[PBEsol+SOC] Co3Pd (space group P63/mmc), (0001) surface, 8.2 Å film: N(E) within ~0.2 eV of E_F = 0.893 states/eV per atom, max. atomic spin moment m_s = 1.837 μB, highest atom-resolved orbital moment m_L in absolute value = 0.089 μB
[r²SCAN+D3(BJ)-ATM] Cu2InBSe4 (space group I-4, tetragonal), chlorine substituting for selenium (ClSe), sublattice concentration 1/20: calculated max. energy gap near E_F = 0.442 eV, calculated highest occupied to lowest unoccupied eigenvalue gap = 0.000 eV
[r2SCAN] Mg2Pb3S5 (space group C2/m, monoclinic), sodium substituting for magnesium (NaMg), sublattice concentration 1/6 (remark: doubtful): substitution energy E_sub = 1.1 eV
[MACE-MPA-0 (machine-learned potential)] SrHfPd2 (space group P4/mmm): Voigt–Reuss–Hill shear modulus = 32.71 GPa, VRH-averaged elastic modulus E = 84.25 GPa, second-order elastic constant C11 = 119.9 GPa, second-order elastic constant C12 = 52.19 GPa, second-order elastic constant C13 = 33.31 GPa, second-order elastic constant C33 = 119.7 GPa
[r2SCAN] Co4ZnGa3 (space group R-3m, rhombohedral) (remark: without LO-TO splitting): highest phonon wavenumber at q = 0 (without LO–TO splitting) = 263 1/cm
[r²SCAN+rVV10] Cs3CdH5 (space group I4/mcm, tetragonal), aluminum substituting for cadmium (AlCd), sublattice concentration 1/4: calculated max. energy gap near E_F = 2.682 eV, calculated highest occupied to lowest unoccupied eigenvalue gap = 0.000 eV
[HSE06] RuRh4 (space group I4/m), (001) surface, 5.7 Å film: calculated bandgap energy = 0.0 eV
[PBEsol] PdNi2RhO6 (space group R3, rhombohedral) (remark: doubtful: the cell isn't fully relaxed): formation enthalpy = -0.7 eV/atom
[r2SCAN] Hg3Se2Te (space group P31m, trigonal): volume = 32 Å³/atom
[PBEsol] ZrTa2SiC4 (space group P3m1, trigonal): formation enthalpy = 0.0 eV/atom
[r2SCAN] AgCu5Zn4 (space group P4/mmm, tetragonal): volume = 13 Å³/atom
[rev-vdW-DF2] InGa2Al3As6 (space group R3, rhombohedral), silicon substituting for arsenic (SiAs) (site 2 of 4), sublattice concentration 1/24 (remark: doubtful: it includes the strain energy of another functional's geometry): substitution energy E_sub = 1.7 eV